CuAuZnSiSe4 in I-4 by r²SCAN+SOC (remark: doubtful: it includes the strain energy of another functional's geometry) -> formation enthalpy -0.38 eV atom⁻¹